Computed values

[r²SCAN] orthorhombic La2Ru3Ga9 (Cmcm, #63), (110) slab: E_surf = 1.37 J/m^2
[r2SCAN+U+rVV10] orthorhombic NiPt3O6 (Cmmm, #65), (001) slab: E_surf = 1.90 J/m^2
[r²SCAN] orthorhombic Mg2ZnS3 (Cmc21, #36), (310) slab: E_surf = 0.58 J/m^2
[RPBE] cubic CuTeSe (P213, #198), (210) slab: E_surf = 0.09 J/m^2
[r²SCAN] orthorhombic Hf3CSb (Cmcm, #63), (021) slab: E_surf = 1.88 J/m^2
[r2SCAN+rVV10] triclinic Hg3Cd8MoTe12 (P1, #1), (101) slab: E_surf = 0.37 J/m^2
[GGA-PBEsol] NiAs-type PdTe, (10-11) slab: E_surf = 0.53 J/m^2
[r2SCAN+rVV10] orthorhombic Th5Ge4Se (Immm, #71), (011) slab: E_surf = 1.31 J/m^2
[r2SCAN+rVV10] In4AsP3 (Amm2), (124) surface: E_surf = 0.80 J/m^2
[r²SCAN] orthorhombic Ca2Pt4Zn3 (Cmce, #64), (150) slab: E_surf = 1.22 J/m^2
[r²SCAN] monoclinic Sc4V23NiGe24 (C2, #5), (001) slab: E_surf = 1.76 J/m^2
[r²SCAN] monoclinic Rb2B2Se7 (C2/c, #15), (11-1) slab: E_surf = 0.12 J/m^2